rev-vdW-DF2//r2SCAN+rVV10 run on (10-10) face of GaN with all outermost Ga singly NH2-terminated and all outermost N singly H-terminated, reaction N-H* + TiCl4 → N-TiCl3* + HCl (first ligand exchange), 0.99 nm² cell (remark: not checked against measurements) finished: adsorption energy before reaction (negative if bound) = -1.60 eV, reaction energy (from the separated reactants to the separated products) = -0.50 eV, reaction energy (from the separated reactants to the adsorbed products, before desorption) = -0.98 eV, desorption energy of the gaseous product = 0.48 eV
PBEsol run on Sr,Nb-codoped polar orthorhombic ZrO2 (Pca2₁) with 6.25% Sr and 12.5% Nb on the cation sites, stress-free, one quasi-random Zr26Nb4Sr2O64 cell (remark: not checked against measurements) finished: lattice constant a = 5.269 Å, lattice constant b = 5.061 Å, lattice constant c = 5.110 Å
r2SCAN run on amorphous In-Ga-Zn oxide (In:Ga:Zn = 2:3:1), O atom (bonded to 2 In, 1 Ga and 1 Zn; 3.10 Å from the defect) at an O vacancy (charge +2; the missing O was bonded to 2 In and 2 Ga; nearest metals Ga at 2.4 Å, In at 2.5 Å, Ga at 2.6 Å, In at 2.9 Å and In at 3.6 Å) (remark: such values missed their lab check; a learned potential made the glass) finished: quadrupole coupling C_Q of ¹⁷O = -2.64 MHz, field-gradient asymmetry η = 0.73
r2SCAN run on InP (indium(III) phosphide) (F-43m), substitutional S on the P site at the In-core 30° Shockley partial, Burgers vector 1/6⟨112⟩, line along ⟨110⟩, glide plane (111), core structure: glide set, with its core atoms paired along the line, one defect per 16.7 Å of line (remark: this method missed its lab check in Si; includes the potential of a charged line, which depends on the cell) finished: binding energy to the dislocation (positive if they attract, charge +1) = 0.37 eV
r2SCAN run on Ta2N (ditantalum nitride) (P-31m), He_i defect, another low site, He next to 4 Ta and 3 N, 1.44 Å from the nearest ideal Ta site finished: shortest He-Ta distance = 1.85 Å, shortest He-N distance = 2.23 Å
TASK run on V_N near the Si3N4/GaN(1-100) interface, 4.1 Å into the amorphous Si3N4 from interface 2, at a site bonded to 3 Si (remark: one site in one model; the same calculation in HSE06 missed its lab check) finished: effective correlation energy U (charge 0) = -0.21 eV
RPBE on rescaled rev-vdW-DF2 geometries run on atomic F on the Mo(111) surface, 1.9 F atoms/nm², most stable site (remark: the same calculation in rev-vdW-DF2 missed its lab check on pure metals) finished: adsorption energy (F taken from gaseous HF minus ½ H2, negative if exothermic) = -1.27 eV
r2SCAN run on As replacing Ga near the interface between an Al2O3 overlayer and In0.5Ga0.5As(110), 5.0 Å into the In0.5Ga0.5As from interface 2, the lower (110) face of In0.5Ga0.5As against Al2O3, at a site bonded to 4 As (remark: one site in one model; the same calculation in HSE06 missed its lab check) finished: effective correlation energy U (charge +1) = 0.32 eV, effective correlation energy U (charge 0) = 1.01 eV
rev-vdW-DF2 run on Si3H8 on Co/Si-terminated CoSi(100) in the presence of preadsorbed chlorine (8.5 × 10¹⁴ atoms/cm²), 1.17 nm² cell (remark: this method missed its lab check on clean surfaces; the surface itself rearranges; it may split as it lands; an adsorbate has partly split; an adsorbed state may be short-lived; it binds differently on the clean surface) finished: change in adsorption energy from the clean surface (positive if weaker) = 3.06 eV
DD-PBE0 on HSE06 geometries run on o-hafnia (Pca21), La_Hf-Y_Hf complex, charge -1, spin 1/2, about C1 symmetry, nucleus: Y with 7 O at 2.14 to 2.40 Å, part of the defect, 2.23 Å from the atom with the most spin (remark: this charge is never the stable one; the electron may be partly the host's own; the isotropic part lacks core polarization) finished: isotropic ⁸⁹Y hyperfine coupling a = 7.42 MHz, axial ⁸⁹Y hyperfine coupling b (A∥ = a + 2b) = -0.53 MHz
HSE06 run on Ge4Se3S (P-1), Sb_Ge defect, an ordered alloy, on the 2i site with 1 S + 2 Se neighbours at a mean 2.53 Å finished: distance from the Sb atom to its nearest neighbour, S (charge +1) = 2.49 Å, displacement of the Sb atom from the lattice site (charge +1) = 0.04 Å, distance from the Sb atom to its nearest neighbour, Se (charge -1) = 2.65 Å, displacement of the Sb atom from the lattice site (charge -1) = 0.43 Å
PBEsol run on Zn-Ti co-doped h-BN-like AlN (16.7% Zn, 16.7% Ti of cation sites), constrained to be planar, clamped to the wurtzite phase's (0001) plane at +3% biaxial strain, one quasi-random Al32Zn8Ti8N48 cell (remark: not checked against measurements) finished: lattice constant a = 3.263 Å, lattice constant c = 4.354 Å
PBEsol + defect scattering theory run on Al3V (vanadium trialuminide) (I4/mmm), N_i-v_V complex, D022 structure (remark: not checked against measurements; only the initial slope, as a whole at.% may add far less) finished: residual resistivity in the dilute limit (averaged over directions) = 138 μΩ cm per at.%
HISS run on bixbyite indium(III) oxide (Ia-3), Sn_In-V_In complex, on the In site with 6 O neighbours at a mean 2.18 Å and the In site with 6 O neighbours at a mean 2.19 Å, net spin 2 μB at charge +2 and 1 μB at charge +1 (remark: such values missed their lab check) finished: vertical emission energy if radiative (electron capture at charge +2) = 1.16 eV
a mean-field microkinetic model on RPBE//rev-vdW-DF2 (worse than guessing on published processes) run on thermal ALD of ZrSi2 on Si-terminated ZrSi2(021) (axes c < a < b) from ZrCpCl3, then SiH4, then H2, doses: 10 Pa for 2 s then 100 Pa for 10 s then 100 Pa for 10 s, with 5 s purges (remark: this model missed its lab check; the model has no sink for the precursor's carbon, so any that stays limits growth; no growth of ZrSi2; that may be false, as this functional puts deposition too far uphill; not yet steady) finished: net Si growth per cycle (400 °C) = 0.028 atoms/nm², net Zr growth per cycle (400 °C) = 0.00 atoms/nm²
rev-vdW-DF2 run on reaction Nb(CH3O)5(g) + 2 SiH2I2(g) → NbSi2(s) + 5 HCHO(g) + 5/2 H2(g) + 4 HI(g) (remark: this method missed its lab check, putting depositions too far uphill) finished: electronic reaction energy = 9.80 eV, reaction free energy with each gas at 1 bar (200 °C) = 3.39 eV, reaction free energy with each gas at 1 bar (300 °C) = 2.30 eV, reaction free energy with each gas at 1 bar (400 °C) = 1.20 eV
HSE06 run on F-decorated O vacancy near the interface of amorphous HfO2 on amorphous InGaZnO4, 0.0 Å into the amorphous HfO2 from interface 1 (remark: one site in one model; includes a wider rearrangement of the stack; a lower structure may be missing; not checked against measurements) finished: binding energy (positive if bound) relative to interstitial F 5.5 Å into the amorphous HfO2 (Fermi level at the VBM of amorphous InGaZnO4) = 0.87 eV, binding energy (positive if bound) relative to interstitial F 5.5 Å into the amorphous HfO2 (Fermi level at mid-gap of amorphous InGaZnO4) = 0.87 eV
r2SCAN with semicore states run on amorphous GaZnO_x (Ga/Zn = 1/1), Ga atom (bonded to 4 O at 1.82 to 1.92 Å), defect-free, quenched sample 6 (remark: such values missed their lab check; a learned potential made the glass) finished: quadrupole coupling C_Q of ⁷¹Ga = -20.0 MHz
PBEsol on rescaled r2SCAN geometries run on Nb4N3 (I4/mmm), interstitial H (H_i) diffusion (remark: not checked against measurements; a lower path may have been missed) finished: migration barrier for diffusion within the (001) plane (without zero-point energy) = 3.45 eV, migration barrier for diffusion within the (001) plane (with zero-point energy from r2SCAN) = 3.57 eV
RPBE run on Re_4 cluster on the clean TaC(100) surface, lowest form found, unreacted with the surface (remark: the same calculation in r2SCAN+rVV10 missed its lab check) finished: binding energy per atom against isolated adatoms (positive if bound) = 1.80 eV, energy to detach one atom as an isolated adatom = 3.20 eV, energy per atom relative to the bulk metal = 1.62 eV, binding energy per atom against free atoms (positive if bound) = 5.43 eV, energy to split into adsorbed clusters of 2 and 2 atoms = 3.23 eV
r2SCAN run on amorphous oxide with a metal composition of In:Ga:Zn = 3:2:1, H atom (of a hydroxyl; nearest O at 0.983 and 1.81 Å; its O has Ga at 2.04 Å (which has 5 O), In at 2.19 Å (6 O), In at 2.27 Å (4 O)) at interstitial H (charge -1; as a hydroxyl; nearest metals Ga at 2.5 Å, Ga at 2.6 Å, Ga at 2.6 Å, In at 2.8 Å and In at 2.8 Å) (remark: such values missed their lab check, which had only other elements; a learned potential made the glass; it may ionize in a larger cell; metals trap two of the electrons, and in HSE06 such forms are almost never as stable as charge +1; includes a lasting rearrangement of the glass) finished: quadrupole coupling C_Q of ²H = 0.235 MHz, field-gradient asymmetry η = 0.04
ωB97X-D3(BJ) run on gaseous RuH(SiHCl2)Cl2(CO)2 (remark: a species has a lower, rearranged form; a species has a lower isomer) finished: dipole moment = 4.25 D
LAK on r2SCAN geometries run on amorphous InGaO_x (In/Ga = 1/5), Ga atom (bonded to 5 O at 1.85 to 2.30 Å), defect-free, quenched sample 6 (remark: such values missed their lab check; a learned potential made the glass; the sign means little, as η is near 1) finished: quadrupole coupling C_Q of ⁷¹Ga = 10.1 MHz
dielectric-dependent r2SCAN hybrid on r2SCAN geometries run on Si (Fd-3m), Ru on Si's site at the Frank partial of interstitial type, Burgers vector 1/3⟨111⟩, line along ⟨110⟩, fault plane (111), core structure: 5/7 ring, with every atom fourfold, one defect per 15.4 Å of line (remark: the same calculation in r2SCAN missed its lab check) finished: binding energy to the dislocation (positive if they attract, charge 0) = 1.04 eV